Computed values

## trigonal NaPbSnH [P3m1, no. 156]
r²SCAN results
V/N: 26.0 Å³/atom

## tetragonal CaZnSb2 [I4/mmm, no. 139]
r²SCAN+rVV10 results
V/N: 25.3 Å³/atom